Calculated properties

Within SevenNet-0 (machine-learned potential), Ta3Mn3Ir3AlTl2 (Imm2) is found to have a bulk modulus of 157 GPa.
Within MACE-MPA-0 (machine-learned potential), K2CdSiO4 (I-4) (remark: doubtful: it relaxed to a cell whose proportions differ from the given one's by over 8%) is found to have a volume of 16.8 Å³ per atom.
K₂AuBr₂Cl₂ (#65) (-1% biaxial strain in the (001) plane) was studied in PET-OMAD-S (machine-learned potential), where its lowest optical phonon at the zone centre (negative if imaginary) equals 49.28 cm⁻¹.
Ag₃Tl₃TeSe₅ (#8) was studied in r2SCAN meta-GGA, where its formation energy equals -0.18 eV per atom.
CrFeCoGa (#216) (on the lattice of CrFeCoSi) was studied in PET-OMat-S (machine-learned potential) (remark: without LO-TO splitting), where its highest zone-center phonon equals 296 cm⁻¹.
Within DFT (PBEsol), TiMnRu₂ (#123) is found to have a bulk modulus of 235 GPa.
Zr₄PtCu (#97) was studied in LAK, where its density of states within about 0.2 eV of the Fermi level equals 0.951 states/eV per atom.
Y2PtO2 (I4/mmm) was studied in AM05, where its formation energy equals -2.51 eV per atom.